According to r2SCAN+rVV10, an Ir(111) coating on δ-MoN-structured MoN(10$\bar{1}$1) (remark: this method failed its lab check) has an interfacial work of separation of 3.76 J m-2, a work of adhesion W$_{ad}$ (at most 2γ_metal) of 3.76 J m-2 and a Young–Dupré contact angle of 73 °.